DFT results

formula; space group; system; theory; remark; result
NaCl-type indium(III) phosphide; -; Si_In defect, site fraction 1/16; DFT-HSE06; -; N(E) within ~0.4 eV of E_F 0.373 states/eV per atom
(100)-oriented Cu2InSi surface; P2_1/m; 7.9 Å thick layer; DFT-PBEsol; doubtful; N(E) within ~0.2 eV of E_F 0.451 states/eV per atom
rhombohedral potassium niobium oxide; -; Ca_Nb defect, site fraction 1/7; DFT-r2SCAN; -; "calculated largest spacing between adjacent energy levels near the Fermi level 2.807 eV; calculated E_LUMO − E_HOMO 0.617 eV"
B3Ga2P5; Imm2; Sn_P defect (next to 1 B), site fraction 1/15; DFT-HSE06; -; energy of substitution 2.83 eV
CuO6Sn2Zn; R3; -; TASK; -; "N(E) within ~0.4 eV of E_F 0.263 states/eV per atom; degree of spin polarisation around E_F -99.94 %; max. atomic spin moment m_s 0.683 μB"
Hf3TiS5Se3; Cm; Br substituting for Se (next to 2 Hf and 1 Ti), 1 in 9; r²SCAN+D3(BJ); -; "calculated largest spacing between adjacent energy levels near the Fermi level 0.761 eV; calculated E_LUMO − E_HOMO 0.000 eV"
Ga3Y4Zn; Pmm2; Si_Ga defect (site 3 of 3), site fraction 1/12; vdW-DF2; -; N(E) within ~0.4 eV of E_F 0.978 states/eV per atom
Al5MnRh6; Cmmm; -; MACE-MPA-0 (machine-learned potential); without LO-TO splitting; maximum zone-center phonon frequency (no LO-TO splitting) 357 cm^-1
Ni4O8Zn; R-3m; -; r²SCAN+rVV10; not the ground state; "N(E) within ~0.4 eV of E_F 0.275 states/eV per atom; degree of spin polarisation around E_F 10.65 %; max. atomic spin moment m_s 1.651 μB"
ZrAu2Ga; -; (110) film, about 9 Å thick; DFT (LDA); -; N(E) within ~0.2 eV of E_F 0.677 states/eV per atom
(100)-oriented Bi2Ca2SSr2 surface; I4/mmm; 5.2 Å thick layer; DFT-HSE06; doubtful: it includes the strain energy of another functional's geometry; E_surf 0.44 J/m2
(100)-oriented CoSiZr surface; P4/nmm; 5.6 Å thick layer; v2-sregTM; -; E_vac − E_F 3.95 eV
AlGa2InNP3; Cm; -; DFT-PBEsol; -; calculated E_g 0.00 eV
HgSe; Pmmn; (001) surface, 12.8 Å film; DFT-PBEsol; -; E_vac − E_F 4.78 eV
GaGeNi2O6; R3; V_Ga (q = 0) defect, calculated in a cell of 40 atoms; DFT-HSE06; -; "N(E) within ~0.4 eV of E_F 0.075 states/eV per atom; degree of spin polarisation around E_F 99.89 %; total spin moment per cell 9 μB; max. atomic spin moment m_s 1.633 μB"
Ag8Pt; I4/mmm; -; DFT-r2SCAN; -; formation energy per atom -0.02 eV/atom
(010)-oriented Al2As3B surface; Imm2; 5.7 Å thick layer; HSE12; -; E_vac − E_CBM 4.15 eV
CaAu10Ag2; P-1; -; SOGGA11; doubtful; N(E) within ~0.4 eV of E_F 0.255 states/eV per atom
Al4Co2Ru3Ta; Amm2; -; PET-OMat-S (machine-learned potential); -; K_0 196 GPa
Ru2Co2NiAl5; -; (11-20) film, about 8 Å thick (on the ordered crystal's own axes), with Cu for the outermost Al; HISS; -; calculated E_g 0.00 eV
In3N2P; P3m1; Cd_In defect (site 3 of 6), site fraction 1/18; DFT-HSE06; -; N(E) within ~0.4 eV of E_F 0.078 states/eV per atom
NiPPd; P4/nmm; -; DFT (LDA); -; N(E) within ~0.2 eV of E_F 0.670 states/eV per atom
(11-20)-oriented AlBa2Pt surface; R3m; 4.4 Å thick layer; WC; -; calculated E_g 0.00 eV
La2Pt3Zn4In; P-4m2; -; DFT-PBEsol; -; N(E) within ~0.4 eV of E_F 0.544 states/eV per atom